Computed values

strontium–niobium neutral-atom pair in isolation, lowest-energy state found, zero impact parameter, as a function of c.m. collision energy
functional: scalar-relativistic LDA
remark: not checked against measurements
closest-approach distance at 1 eV: 2.011 Å
closest-approach distance at 3 eV: 1.876 Å
closest-approach distance at 10 eV: 1.666 Å
closest-approach distance at 30 eV: 1.436 Å
closest-approach distance at 100 eV: 1.157 Å
closest-approach distance at 300 eV: 0.905 Å

polar orthorhombic (Pca21) ZrO2 with S on 3.12% of the anion sites, stress-free, Zr32O62S2 cell
functional: r2SCAN
remark: not checked against measurements
a lattice parameter: 5.317 Å
cell parameter b: 5.107 Å
c-axis lattice constant: 5.113 Å

α-cristobalite SiO2(101) with 4.9 single silanols per nm², surface O atom (bonded to H and Si, and to Hf of the adsorbate; donating an H bond to O; level with the adsorbate-free surface's top heavy atom) beside the adsorbed product of the step O-HfBr3* + H2S → O-HfBr2(SH)* + HBr (earlier: HfBr4 binds at O-H and loses Br as HBr), coverage 0.61 per nm²
functional: r2SCAN ΔSCF on r2SCAN+rVV10 geometries
remark: its lab check passed, but had no case like this; the product may have lower forms
O 1s binding energy (referenced to the vacuum level of the adsorbate-free surface, calibrated to one measured line): 539.43 eV
ΔE_B(O 1s) relative to the substrate line: 1.46 eV
initial-state contribution to the O 1s core-level shift relative to the substrate peak: 1.41 eV
core-hole screening contribution to the O 1s BE shift relative to the substrate signal: 0.05 eV

gas-phase reaction SnCl(OH)3 → SnCl(OH)2 + OH
functional: a collision-limit estimate on r2SCAN-D4//PBE0-D3(BJ)
remark: not checked against measurements
maximum possible log10 k∞ at 200 °C, k∞ in s⁻¹: -20.4
maximum possible log10 k∞ at 300 °C, k∞ in s⁻¹: -13.8
maximum possible log10 k∞ at 400 °C, k∞ in s⁻¹: -9.2

B–O bond scission by H3PO4(aq) in the B(OH)F-OSi(OH)3 cluster model of borosilicate glass, 3 additional explicit water molecules, 1 M etchant, associative pathway, not the lowest path found
functional: r2SCAN-D4/SMD//B3LYP-D4
remark: this method missed its lab check
overall free-energy barrier ΔG‡ (25 °C, largest climb from the reactants or any earlier minimum): 46.8 kJ mol⁻¹

t-ZrO2, Er_Zr defect, under the most favourable growth conditions for the dopant, Δμ_Er = -8.15 eV and Δμ_Zr = -8.96 eV relative to the elemental phases
functional: r2SCAN with HSE06 band edges
remark: the guest's 4f shell is frozen; not checked against measurements
formation energy at the VBM for charge state -1: 2.76 eV
defect formation enthalpy with the Fermi energy at midgap: -0.10 eV

amorphous phase of In-Ga-Zn-O with 2:1:1 cation stoichiometry, O atom (bonded to 2 In, 1 Ga and 1 Zn at 1.84 to 2.25 Å), melt-quench model no. 2, without defects
functional: HSE06 on r2SCAN geometries
remark: such values missed their lab check; a learned potential made the glass; the sign means little, as η is near 1
¹⁷O quadrupolar coupling constant C_Q: -3.10 MHz

Al(C2H5)2Cp adsorbed on Al-terminated γ-TiAl(110)
functional: rev-vdW-DF2
remark: some starts fell apart, so it may be short-lived
minimum Al-Al bond length between adsorbate and surface: 2.65 Å
d(Al_ads–Ti_surf), shortest: 2.95 Å
d(C_ads–Al_surf), shortest: 2.25 Å
longest Al-C bond length in the adsorbate: 2.22 Å
maximum C–C bond distance in the adsorbate: 1.54 Å

gas-phase reaction InMe2(dmp) + H2O → InMe2(OH) + NMe2Pr, dmp: 3-dimethylaminopropyl
functional: transition-state theory on r2SCAN-D4//PBE0-D3(BJ)
remark: not checked against measurements; the barrier from the reactants' complex may be much higher
lg(k′/s⁻¹) at 200 °C and 100 Pa coreactant partial pressure, pseudo-first-order: -4.0
lg(k′/s⁻¹) at 300 °C and 100 Pa coreactant partial pressure, pseudo-first-order: -2.9
lg(k′/s⁻¹) at 400 °C and 100 Pa coreactant partial pressure, pseudo-first-order: -2.1

elementary step CH2C(O)CHC(CH)O* + * → CH2C(O)CHC(C)O* + H* on Rh(211)
functional: r2SCAN+rVV10//rev-vdW-DF2
remark: not checked against measurements; the slab's lower magnetic state isn't used
energy change of the surface reaction, each species adsorbed on its own: -0.29 eV

bare W(110) surface, reaction [C6H5N]H* + Mo(NtBu)2(NMe2)2 → [C6H5N]Mo(NtBu)2(NMe2)* + HNMe2 (Mo(NtBu)2(NMe2)2 = bis(tert-butylimido)bis(dimethylamido)molybdenum) at a full inhibitor layer of aniline (bound by aniline → C6H6N* + ½ H2; 2.0 per nm²), 10 Pa gas pressure, 1.48 nm² cell
functional: transition-state theory on r2SCAN+rVV10
remark: not checked against measurements; from a constrained structure, not a true saddle; with estimated vibrations
base-10 logarithm of the per-site net rate in s⁻¹ at 150 °C, assuming no competing reactions: 2.9
base-10 logarithm of the per-site net rate in s⁻¹ at 250 °C, assuming no competing reactions: 1.1
base-10 logarithm of the per-site net rate in s⁻¹ at 350 °C, assuming no competing reactions: -0.1

amorphous ZrO2 between Pt(111) electrodes, Pt atom (bonded to 12 Pt at 2.74 to 2.83 Å; 4.6 Å into the electrode from the electrode's outer plane) in a stack
functional: r2SCAN ΔSCF
remark: atoms' shifts narrowly missed their lab check; one small model of the interface
E_B(Pt 4f) − mean E_B(Pt 4f, electrode interior): 0.01 eV